First-principles data

Q: What does transition-state theory on optB88-vdW//r2SCAN+rVV10 give for the reaction [C2H3O2]* + MoCl5 → Cl* + [C2H3O2]MoCl4* at a full inhibitor layer of acetic acid (bound by AcOH + OH* → C2H3O2* + H2O; 4.1 per nm²), less one molecule per cell, on amorphous TiO2 surface with an OH density of 4.1 nm⁻² (at a gas pressure of 10 Pa, in a 1.46 nm² simulation cell) (remark: not checked against measurements; an unconfirmed saddle; one patch of a glass that a learned potential made; other bonds change too; with estimated vibrations)?
A: The log10 of the forward rate constant from the adsorbed state (s⁻¹) at 400 °C is 5.6.

Q: What does transition-state theory on HSE06-D3(BJ)//r2SCAN+rVV10 give for the reaction [C7H17NO2Si]H* + Ru(EtCp)2 → [C7H17NO2Si]Ru(EtCp)* + EtCpH (Ru(EtCp)2 = bis(ethylcyclopentadienyl)ruthenium) at a full inhibitor layer of (3-aminopropyl)triethoxysilane (bound by APTES + H* → SiC7H18NO2* + C2H6O; 1.4 per nm²), less one molecule per cell, on amorphous SiO2 with 4.1 OH per nm² (1.45 nm² cell, gas at 10 Pa) (remark: not checked against measurements; an unconfirmed saddle; one patch of a glass that a learned potential made; the slab has a lower form; with estimated vibrations)?
A: The log10 of the forward rate constant from the adsorbed state (s⁻¹) at 250 °C is -20.4.

Q: What does transition-state theory on optB88-vdW//r2SCAN+rVV10 give for the reaction MoO2Cl2 → MoO2Cl* + Cl* at a full inhibitor layer of 3-hexyne (bound by hexyne → C6H9* + ½ H2; 3.4 per nm²) on bare W(110) slab (at a gas pressure of 10 Pa, in a 1.48 nm² simulation cell) (remark: not checked against measurements; from a constrained structure, not a true saddle; the top may be a constrained point on the way into the layer; with estimated vibrations)?
A: The log10 of the forward rate constant from the adsorbed state (s⁻¹) at 400 °C is 7.2.

Q: What does transition-state theory on HSE06-D3(BJ)//r2SCAN+rVV10 give for the reaction O-H* + Ru(tmm)(CO)3 → O-Ru(CO)3(tmm·H)* (Ru(tmm)(CO)3 = tricarbonyl(trimethylenemethane)ruthenium) at a full inhibitor layer of bis(dimethylamino)dimethylsilane (bound by SiMe2(NMe2)2 + H* → SiC4H12N* + C2H7N; 3.1 per nm²) on amorphous Ta2O5 with 4.7 OH per nm² (1.27 nm² cell, gas at 10 Pa) (remark: not checked against measurements; an upper limit; from a constrained structure, not a true saddle; one patch of a glass that a learned potential made; the slab has a lower form; the true top may be higher; with estimated vibrations)?
A: The log10 of the forward rate constant from the adsorbed state (s⁻¹) at 250 °C is -12.5.

Q: What does transition-state theory on optB88-vdW//r2SCAN+rVV10 give for the reaction Ru(EtCp)2 → Ru(EtCp)* + EtCp* (Ru(EtCp)2 = bis(ethylcyclopentadienyl)ruthenium) on bare TiN(100) (1.16 nm² cell, gas at 10 Pa) (remark: r2SCAN+rVV10 missed its lab check on sticking probabilities; a structure isn't fully relaxed; its electronic state is in doubt; with estimated vibrations)?
A: The log10 of the forward rate constant from the adsorbed state (s⁻¹) at 250 °C is -5.3.

Task: estimate the transition-state theory on HSE06-D3(BJ)//r2SCAN+rVV10 result for the reaction InMe3 → InMe2* + Me* (InMe3 = trimethylindium) on amorphous HfO2 surface with an OH density of 6.7 nm⁻² (at a gas pressure of 10 Pa, in a 1.19 nm² simulation cell) (remark: r2SCAN+rVV10 missed its lab check on sticking probabilities; one patch of a glass that a learned potential made; the saddle may be that of another motion; with estimated vibrations).
Answer: log10 of the forward rate constant from the adsorbed state (s⁻¹) at 250 °C 8.6

Q: What does transition-state theory on optB88-vdW//r2SCAN+rVV10 give for the reaction N-H* + Ti(NMe2)4 → N-Ti(NMe2)3* + HNMe2 (Ti(NMe2)4 = tetrakis(dimethylamido)titanium) at a full inhibitor layer of acetylacetone (enol) (bound by Hacac + NH2* → C5H7O2* + NH3; 3.4 per nm²) on amorphous Si3N4 with 4.3 NH2 and 4.3 NH per nm² (1.16 nm² cell, gas at 10 Pa) (remark: not checked against measurements; from a constrained structure, not a true saddle; its edge-sharing tetrahedra may be unusually reactive; one patch of a glass that a learned potential made; the slab has a lower form; with estimated vibrations)?
A: The log10 of the forward rate constant from the adsorbed state (s⁻¹) at 250 °C is -58.1.

Q: What does transition-state theory on HSE06-D3(BJ)//r2SCAN+rVV10 give for the reaction O-H* + MoO2Cl2 → O-MoO2Cl* + HCl at a full inhibitor layer of (dimethylamino)trimethylsilane (bound by SiMe3(NMe2) + H* → SiC3H9* + C2H7N; 3.0 per nm²), less one molecule per cell, on monoclinic ZrO2(-111), hydroxylated (4.5 bridging OH per nm²) (at a gas pressure of 10 Pa, in a 1.33 nm² simulation cell) (remark: not checked against measurements; from a constrained structure, not a true saddle; the products lie above the transition state; with estimated vibrations)?
A: The log10 of the forward rate constant from the adsorbed state (s⁻¹) at 400 °C is 12.2 and the log10 of the reactive sticking coefficient at 400 °C is 0.0.